Calculated properties

Hf4MoC3N2 (space group R-3m), O substituting for N, 1 in 6 by LDA (remark: doubtful: it includes the strain energy of another functional's geometry) → substitutional energy -1.61 eV
La₂PdCu₃Sn₄ (space group C222), Bi_Sn (site 2 of 3), substituted fraction x = 1/12 by PBEsol → substitutional energy 0.45 eV